DFT results

* TiC (space group Fm$\bar{3}$m, no. 225), cell parameters taken from ZrC: PET-MAD-S 1.6 (machine-learned potential) Hill-averaged shear modulus G$_H$ 88.14 GPa, Young's modulus E in the Hill approximation 207.4 GPa, elastic stiffness constant C$_{11}$ 151.4 GPa, elastic stiffness constant C$_{12}$ 84.45 GPa, elastic stiffness constant C$_{44}$ 164.7 GPa, ν$_H$ 0.176; vs observed: unstrained TiC (NaCl type, Fm-3m): Young's modulus = 451 GPa (298 K); unstrained TiC (face centered cubic, Fm-3m): shear modulus = 186 GPa; unstrained TiC (phase not stated): Poisson's ratio = 0.19 (near-stoichiometric)
* NaCl-type CsI: DFT (PBEsol) Hill-averaged shear modulus G$_H$ 4.43 GPa, Young's modulus E in the Hill approximation 11.58 GPa, elastic stiffness constant C$_{11}$ 24.95 GPa, elastic stiffness constant C$_{12}$ 2.56 GPa, elastic stiffness constant C$_{44}$ 2.10 GPa; vs observed: CsI (cubic, Pm-3m): shear modulus = 7.1 GPa (polycrystal, 293 K), Young's modulus = 18 GPa (polycrystal, 293 K)
* HInO$_2$ (space group Pmn2$_1$, no. 31): DFT (PBEsol) Hill-averaged shear modulus G$_H$ 66.56 GPa, Young's modulus E in the Hill approximation 171.8 GPa, ν$_H$ 0.290, longitudinal wave speed c$_L$ in a polycrystal 6.037 km s⁻¹, transverse wave speed c$_T$ in a polycrystalline solid 3.281 km s⁻¹
* antifluorite Rb2Te (space group Fm-3m): DFT (PBEsol) Hill-averaged shear modulus G$_H$ 5.69 GPa, Young's modulus E in the Hill approximation 14.87 GPa, elastic stiffness constant C$_{11}$ 21.11 GPa, elastic stiffness constant C$_{12}$ 8.60 GPa, elastic stiffness constant C$_{44}$ 5.35 GPa
* zinc-blende BeS (space group F-43m): DFT (PBEsol) Hill-averaged shear modulus G$_H$ 66.06 GPa, Young's modulus E in the Hill approximation 161.5 GPa, elastic stiffness constant C$_{11}$ 159.8 GPa, elastic stiffness constant C$_{12}$ 65.50 GPa, elastic stiffness constant C$_{44}$ 82.83 GPa, highest Γ-point phonon frequency of the simulation cell 662.1 cm-1
* Ni$_2$Ga$_3$ (space group P$\bar{3}$m1, no. 164): PET-OMAD-S (machine-learned potential) Hill-averaged shear modulus G$_H$ 62.68 GPa, Young's modulus E in the Hill approximation 161.8 GPa, elastic stiffness constant C$_{11}$ 204.8 GPa, elastic stiffness constant C$_{12}$ 91.15 GPa, elastic stiffness constant C$_{13}$ 75.12 GPa, elastic stiffness constant C$_{33}$ 268.6 GPa
* WBeO$_4$ (space group F$\bar{4}$3m, no. 216): DFT (PBEsol) Hill-averaged shear modulus G$_H$ 28.18 GPa, Young's modulus E in the Hill approximation 76.26 GPa, ν$_H$ 0.353, longitudinal wave speed c$_L$ in a polycrystal 5.917 km s⁻¹, transverse wave speed c$_T$ in a polycrystalline solid 2.819 km s⁻¹
* TaW2Mo (space group F-43m): PET-OMAD-S (machine-learned potential) Hill-averaged shear modulus G$_H$ 97.64 GPa, Young's modulus E in the Hill approximation 260.4 GPa, elastic stiffness constant C$_{11}$ 405.0 GPa, elastic stiffness constant C$_{12}$ 188.1 GPa, elastic stiffness constant C$_{44}$ 91.02 GPa, ν$_H$ 0.333
* Ru$_3$Cu (space group P4/mmm, no. 123): SevenNet-l3i5 (machine-learned potential) Hill-averaged shear modulus G$_H$ 89.15 GPa, Young's modulus E in the Hill approximation 242.7 GPa, elastic stiffness constant C$_{11}$ 459.2 GPa, elastic stiffness constant C$_{12}$ 217.1 GPa, elastic stiffness constant C$_{13}$ 251.2 GPa, elastic stiffness constant C$_{33}$ 308.3 GPa
* HfTiC (space group R3m): PET-OMat-S (machine-learned potential) Hill-averaged shear modulus G$_H$ 63.58 GPa, Young's modulus E in the Hill approximation 164.8 GPa, elastic stiffness constant C$_{11}$ 297.9 GPa, elastic stiffness constant C$_{12}$ 88.95 GPa, elastic stiffness constant C$_{13}$ 60.60 GPa, elastic stiffness constant C$_{33}$ 216.3 GPa
* NbO (space group Pm$\bar{3}$m, no. 221), at 3 GPa: PET-OMAD-S (machine-learned potential) Hill-averaged shear modulus G$_H$ 121.2 GPa, Young's modulus E in the Hill approximation 313.2 GPa, elastic stiffness constant C$_{11}$ 503.9 GPa, elastic stiffness constant C$_{12}$ 123.8 GPa, elastic stiffness constant C$_{44}$ 89.01 GPa, ν$_H$ 0.292
* GaAl2P2Sb (space group P3m1): PET-OMat-S (machine-learned potential) Hill-averaged shear modulus G$_H$ 36.88 GPa, Young's modulus E in the Hill approximation 93.04 GPa, elastic stiffness constant C$_{11}$ 118.5 GPa, elastic stiffness constant C$_{12}$ 38.91 GPa, elastic stiffness constant C$_{13}$ 33.87 GPa, elastic stiffness constant C$_{33}$ 135.2 GPa